Computed values

| compound | system | theory | remark | overall barrier height, largest energy difference between any state and a later, higher one, counting desorption [eV] |
|---|---|---|---|---|
| α-cristobalite SiO2(101) surface with a single-silanol density of 4.9 nm⁻² | reaction O-HfI3* + H → O-HfI2* + HI (ligand's removal by a hydrogen atom; following O-H* + HfI4 → O-HfI3* + HI; the grafted Hf is bonded to one O and one OH of the surface), 1.63 nm² cell | ωB97M-V//r2SCAN+rVV10 | not checked against measurements; no saddle was found | 0.65 |